Computed values

r2SCAN predicts that YSeF [P-6m2, No. 187] has a r²SCAN energy gap without spin-orbit interaction of 1.88 eV.
r2SCAN gives Na2Ga2O2SeS [Pm] a r²SCAN energy gap without spin-orbit interaction of 2.94 eV.